Computed values

According to r²SCAN, MoLuO₄Br (P1̄) (uniaxially strained by +0.8% along [001]) has an energy relative to the unstrained structure of 0.347 meV per atom and a σ (uniaxial, tension positive) of 0.815 GPa.
At the r²SCAN level, AgC₂N₃ (Pnma) (-3% uniaxial deformation along [001], cell otherwise fixed) shows an energy relative to the unstrained structure of 0.851 meV per atom and a σ (uniaxial, tension positive) of -0.640 GPa.
At the MACE-MPA-0 (machine-learned potential) level, MgCs₂H₄ (I4/mmm) ((100) biaxial strain, ε = -2.4%) shows an energy relative to the unstrained structure of 3.341 meV per atom and an average in-plane stress (σ_xx + σ_yy)/2 (tensile > 0) of -1.199 GPa.
At the LDA level, ordered Sr₀.₇₅Ca₀.₂₅O (Pm3̄m) (uniaxially strained by +1% along [001]) shows an energy relative to the unstrained structure of 0.887 meV per atom and a σ (uniaxial, tension positive) of 1.877 GPa.
At the SevenNet-0 (machine-learned potential) level, NiCdC₂O₆ (R3̄) ((0001) biaxial strain, ε = +2%) shows an energy relative to the unstrained structure of 5.102 meV per atom and an average in-plane stress (σ_xx + σ_yy)/2 (tensile > 0) of 3.898 GPa.
At the EAM (force field) level, WTi₂ (I4/mmm) ((001) biaxial strain, ε = -1.5%) (remark: doubtful: it relaxed to a cell whose proportions differ from the given one's by over 8%) shows an energy relative to the unstrained structure of 2.707 meV per atom and an average in-plane stress (σ_xx + σ_yy)/2 (tensile > 0) of -1.397 GPa.
According to PET-MAD-S 1.6 (machine-learned potential), Ruddlesden-Popper ZrBa₂O₄ (uniaxially strained by +1% along [100]) has an energy relative to the unstrained structure of 0.971 meV per atom and a σ (uniaxial, tension positive) of 1.851 GPa.
At the LDA level, ordered Mg₀.₆Zn₀.₄O (I4/mmm) (+5.4% [001]/[100] shear strain) shows an energy relative to the unstrained structure of 10.54 meV per atom and a tangential stress of 6.784 GPa.
According to PBEsol, SnSrK₂S₄ (I4̄2m) ((001) biaxial strain, ε_∥ = -4.5%, ε_⊥ = 0) has an energy relative to the unstrained structure of 20.78 meV per atom and an average in-plane stress (σ_xx + σ_yy)/2 (tensile > 0) of -3.228 GPa.
At the TM level, rock-salt YN (Fm-3m) (+3% uniaxial strain along [001], other dimensions held) shows an energy relative to the unstrained structure of 12.00 meV per atom and a σ (uniaxial, tension positive) of 8.541 GPa.
At the MACE-MPA-0 (machine-learned potential) level, epsilon-SnCu₃ (Pmmn) ((010) biaxial strain, ε = -3.6%) shows an energy relative to the unstrained structure of 16.76 meV per atom and an average in-plane stress (σ_xx + σ_yy)/2 (tensile > 0) of -4.767 GPa.
According to r²SCAN, B₄N₂PAs (R3m) (+2.4% uniaxial deformation along [112̄0], cell otherwise fixed) has an energy relative to the unstrained structure of 5.327 meV per atom and a σ (uniaxial, tension positive) of 7.352 GPa.
According to r²SCAN+D3(BJ)-ATM, monoclinic Cu₂GeS₃ ((001) biaxial strain, ε = -1.5%) has an energy relative to the unstrained structure of 4.486 meV per atom and an average in-plane stress (σ_xx + σ_yy)/2 (tensile > 0) of -2.693 GPa.
At the MACE-MPA-0 (machine-learned potential) level, MoP2 (Cmc21) (+2.25% shear strain between [001] and [010]) shows an energy relative to the unstrained structure of 2.832 meV per atom and a tangential stress of 2.814 GPa.
At the SevenNet-l3i5 (machine-learned potential) level, wurtz-stannite CdCu₂SiSe₄ (uniaxially strained by +2% along [010]) shows an energy relative to the unstrained structure of 1.468 meV per atom and a σ (uniaxial, tension positive) of 1.027 GPa.
According to PET-OMat-S (machine-learned potential), CdLi₂SiSe₄ (I4̄) (uniaxially strained by -0.8% along [100]) has an energy relative to the unstrained structure of 0.157 meV per atom and a σ (uniaxial, tension positive) of -0.247 GPa.
According to MACE-MPA-0 (machine-learned potential), Nb₅TaS₆ (P3̄1m) ((0001) biaxial strain, ε = +2%) has an energy relative to the unstrained structure of 10.70 meV per atom and an average in-plane stress (σ_xx + σ_yy)/2 (tensile > 0) of 5.455 GPa.
According to r²SCAN, CdGaSbS (R3m) (-2.4% biaxial strain in the (11-20) plane, other dimensions held) has an energy relative to the unstrained structure of 14.50 meV per atom and an average in-plane stress (σ_xx + σ_yy)/2 (tensile > 0) of -3.537 GPa.
According to r²SCAN, CuRbCs₄O₂Te (P4/mmm) (+2.25% [110]/[001] shear strain) has an energy relative to the unstrained structure of 0.323 meV per atom and a tangential stress of 0.125 GPa.
At the r²SCAN+D3(BJ) level, TiSnS4 (P3m1) (-3% biaxial strain in the (0001) plane) shows an energy relative to the unstrained structure of 22.40 meV per atom and an average in-plane stress (σ_xx + σ_yy)/2 (tensile > 0) of -5.916 GPa.
At the PET-MAD-S 1.6 (machine-learned potential) level, RhTi₂ (I4/mmm) ((100) biaxial strain, ε = -0.5%) shows an energy relative to the unstrained structure of 0.347 meV per atom and an average in-plane stress (σ_xx + σ_yy)/2 (tensile > 0) of -0.873 GPa.
According to PET-OMat-S (machine-learned potential), zinc-blende SiGe (F-43m) (+0.75% uniaxial strain along [110]) has an energy relative to the unstrained structure of 0.421 meV per atom and a σ (uniaxial, tension positive) of 0.913 GPa.
At the r²SCAN+D3(BJ)-ATM level, Si₂N₂O (Cmc2₁) ((100) biaxial strain, ε = +1.6%) shows an energy relative to the unstrained structure of 5.552 meV per atom and an average in-plane stress (σ_xx + σ_yy)/2 (tensile > 0) of 4.715 GPa.
At the r²SCAN level, Tl₂Li₃Br₅ (C2/m) ((001) biaxial strain, ε = +1%) shows an energy relative to the unstrained structure of 0.646 meV per atom and an average in-plane stress (σ_xx + σ_yy)/2 (tensile > 0) of 0.370 GPa.